Within r2SCAN, a (211)-oriented surface of ScN (space group Fm-3m) (N atom 0.59 Å beneath the outermost atom of a relaxed 1×1 slab, Sc–N-terminated on both sides, thickness 15.6 Å, interlayer spacing 0.92 Å at the cleavage plane) (remark: may depend on the slab's thickness) is found to have an atomic displacement along the outward surface normal from the bulk-truncated position of -0.13 angstrom, an in-plane displacement from the bulk position of 0.01 angstrom, a Bader effective charge Q of -1.75 e and a closest N-Sc contact of 1.961 angstrom.
The open [11-2] step on the (111) surface of NiSi2 (C1 (fluorite) structure, no reconstruction, Si-Ni-Si-terminated terraces 9.5 Å wide on vicinal (375), single-height step, third-lowest step-edge energy in PBEsol at mid-point chemical potentials, minimum coordination 4 on Ni, 1 missing Si per step period, mean of the 6-coordinated Si atoms (neighbours within 2.80 Å)) was studied in PBEsol, where its z − z_bulk (z along the outward normal of the vicinal surface) equals -0.13 angstrom and its average relative bond-length change Δd/d_bulk equals -1.9 %.
A (010)-oriented surface of IrSi (space group Pnma) (MnP-type structure, axes b < a < c, 16.3 Å slab, relaxed in the 1×1 cell, cut between atomic planes 1.63 Å apart, with Ir and Si outermost on both sides, for the Ir atom 1.42 Å below the outermost atom) was studied in r2SCAN (remark: r2SCAN probably overstates the clean faces' magnetism), where its atomic displacement along the outward surface normal from the bulk-truncated position equals 0.11 angstrom, its in-plane displacement from the bulk position equals 0.03 angstrom, its Bader effective charge Q equals -1.39 e and its closest Ir-Si contact equals 2.357 angstrom.
A (10-14)-oriented surface of SiC (space group P63mc) (4H polytype, 16.5 Å slab, relaxed in the 1×1 cell, cut between atomic planes 0.16 Å apart, with Si outermost on one side and C on the other, on the side cut with Si outermost, for the Si atom 0.80 Å below the outermost atom) was studied in r2SCAN (remark: may depend on the slab's thickness), where its atomic displacement along the outward surface normal from the bulk-truncated position equals -0.23 angstrom, its in-plane displacement from the bulk position equals 0.30 angstrom, its Bader effective charge Q equals 2.66 e, its closest Si-C contact equals 1.754 angstrom and its magnetic moment on the atom equals 0.00 Bohr magnetons.
Within r2SCAN, a (311)-oriented surface of RuAl (space group Pm-3m) (Ru atom 1.10 Å below the topmost atom on the Al-terminated side of a relaxed 16.2 Å thick (1×1) slab, other side Ru-terminated, cleaved between planes 0.45 Å apart) (remark: r2SCAN probably overstates the clean faces' magnetism) is found to have an atomic displacement along the outward surface normal from the bulk-truncated position of 0.07 angstrom, an in-plane displacement from the bulk position of 0.10 angstrom, a Bader effective charge Q of -2.07 e, a closest Ru-Al contact of 2.441 angstrom and a magnetic moment on the atom of 0.12 Bohr magnetons.
A kink in a step parallel to the [1-11] direction on the (110) facet of Ta (space group Im-3m) (unreconstructed kinked (13 11 -4) surface with 9.6 Å terraces and a kink every 9.5 Å, mean over Ta sites with CN = 8 (r_cut = 3.41 Å)) was studied in PBEsol, where its z − z_bulk (z along the outward normal of the vicinal surface) equals -0.22 angstrom, its average relative bond-length change Δd/d_bulk equals -3.0 % and its centre of gravity of the occupied d states referenced to the Fermi energy equals -1.54 eV.
The (11-20) surface of MoC (space group P-6m2) (WC-type structure, 16.0 Å slab, relaxed in the 1×1 cell, cut between atomic planes 1.46 Å apart, with Mo and C outermost on both sides, for the C atom 1.36 Å below the outermost atom) was studied in r2SCAN, where its atomic displacement along the outward surface normal from the bulk-truncated position equals 0.00 angstrom, its in-plane displacement from the bulk position equals 0.03 angstrom, its Bader effective charge Q equals -1.34 e and its closest C-Mo contact equals 2.176 angstrom.
Within PBEsol, the step along [1-210] (that of faces tilted towards (10-10)) on the (10-11) surface of Co (space group P63/mmc) (unreconstructed, terrace ending in a close pair of planes, one layer high, from the vicinal (20-21) surface with terraces 8.0 Å wide, second lowest-energy edge termination in PBEsol, whose least coordinated atom is Co with 6 neighbours, for the Co atom with 6 neighbours within 2.92 Å) is found to have a z − z_bulk (z along the outward normal of the vicinal surface) of -0.13 angstrom, an average relative bond-length change Δd/d_bulk of -2.7 %, a centre of gravity of the occupied d states referenced to the Fermi energy of -2.02 eV and a magnetic moment on the atom of 1.86 Bohr magnetons.
The (100) surface of ZnTe (space group F-43m) (18.3 Å slab, relaxed in the 1×1 cell, cut between atomic planes 1.53 Å apart, with Zn outermost on one side and Te on the other, on the side cut with Zn outermost, for the Zn atom 0.07 Å below the outermost atom) was studied in r2SCAN (remark: the clean faces are a reconstruction, which may need heat to form; may depend on the slab's thickness), where its atomic displacement along the outward surface normal from the bulk-truncated position equals -1.29 angstrom, its in-plane displacement from the bulk position equals 1.70 angstrom, its Bader effective charge Q equals 0.33 e and its nearest-neighbour Zn-Zn distance equals 2.771 angstrom.
The (10-10) surface of HfS2 (space group P-3m1) (1T polytype, 15.7 Å slab, relaxed in the 1×1 cell, cut between atomic planes 1.05 Å apart, with S outermost on both sides, for the Hf atom 1.29 Å below the outermost atom) was studied in r2SCAN+rVV10 (remark: may depend on the slab's thickness), where its atomic displacement along the outward surface normal from the bulk-truncated position equals -0.07 angstrom, its in-plane displacement from the bulk position equals 0.32 angstrom, its Bader effective charge Q equals 2.14 e and its closest Hf-S contact equals 2.426 angstrom.
A (10-10)-oriented surface of Os (space group P63/mmc) (surface relaxed with 1×1 periodicity, 16.6 Å slab terminated at a 1.58 Å interplanar gap, Os lying 0.66 Å inward of the highest surface atom) was studied in r2SCAN (remark: r2SCAN probably overstates the clean faces' magnetism), where its atomic displacement along the outward surface normal from the bulk-truncated position equals 0.01 angstrom, its in-plane displacement from the bulk position equals 0.00 angstrom, its Bader effective charge Q equals -0.03 e, its nearest-neighbour Os-Os distance equals 2.639 angstrom and its magnetic moment on the atom equals 0.07 Bohr magnetons.
A (10-11)-oriented surface of LiTaO3 (space group R3c) (LiNbO3-type structure, 16.9 Å slab, relaxed in the 1×1 cell, a corrugated cut whose sides interlock by 0.60 Å, with O outermost on both sides, on one of the slab's two faces, for the outermost O atom) was studied in r2SCAN (remark: may depend on the slab's thickness; the slab may have begun to change phase, so it may depend on the thickness), where its atomic displacement along the outward surface normal from the bulk-truncated position equals -0.05 angstrom, its in-plane displacement from the bulk position equals 1.95 angstrom, its Bader effective charge Q equals -1.19 e and its closest O-Ta contact equals 1.792 angstrom.
Within r2SCAN, a (001)-oriented surface of SiO2 (space group P41212) (α-cristobalite structure, 20.7 Å slab, relaxed in the 1×1 cell, cut between atomic planes 0.79 Å apart, with O outermost on both sides, for the Si atom 2.06 Å below the outermost atom) (remark: may depend on the slab's thickness; the slab may have begun to change phase, so it may depend on the thickness) is found to have an atomic displacement along the outward surface normal from the bulk-truncated position of 0.01 angstrom, an in-plane displacement from the bulk position of 0.51 angstrom, a Bader effective charge Q of 3.27 e and a closest Si-O contact of 1.613 angstrom.
A (01-12)-oriented surface of Sb (space group R-3m) (A7 structure, 15.8 Å slab, relaxed in the 1×1 cell, cut between atomic planes 2.92 Å apart, for the Sb atom 0.10 Å below the outermost atom) was studied in r2SCAN (remark: may depend on the slab's thickness), where its atomic displacement along the outward surface normal from the bulk-truncated position equals -0.13 angstrom, its in-plane displacement from the bulk position equals 0.40 angstrom, its Bader effective charge Q equals -0.02 e and its nearest-neighbour Sb-Sb distance equals 2.876 angstrom.
The (11-20) surface of ZrB2 (space group P6/mmm) (AlB2-type structure, 15.8 Å slab, relaxed in the 1×1 cell, cut between atomic planes 1.58 Å apart, with Zr and B outermost on both sides, for the B atom 1.62 Å below the outermost atom) was studied in r2SCAN, where its atomic displacement along the outward surface normal from the bulk-truncated position equals 0.03 angstrom, its in-plane displacement from the bulk position equals 0.01 angstrom, its Bader effective charge Q equals -0.79 e and its nearest-neighbour B-B distance equals 1.766 angstrom.
Within r2SCAN, the (100) surface of BN (space group F-43m) (18.0 Å slab, relaxed in the 1×1 cell, cut between atomic planes 0.90 Å apart, with B outermost on one side and N on the other, on the side cut with B outermost, for the N atom 0.85 Å below the outermost atom) (remark: may depend on the slab's thickness) is found to have an atomic displacement along the outward surface normal from the bulk-truncated position of 0.01 angstrom, an in-plane displacement from the bulk position of 0.00 angstrom, a Bader effective charge Q of -2.36 e, a closest N-B contact of 1.531 angstrom and a magnetic moment on the atom of 0.03 Bohr magnetons.